Simulation summary

* SrNiCu4 [P-6m2, #187]: PET-OMat-S (machine-learned potential) cell volume per atom 15.6 Å3/atom
* RuCoGe2Si2 [R-3m, #166]: r2SCAN cell volume per atom 14.6 Å3/atom
* Ca3GeO5 [P-43m, #215]: rSCAN cell volume per atom 14.4 Å3/atom
* Mn3CoAl4 [P4/mmm, #123]: PBEsol cell volume per atom 12.3 Å3/atom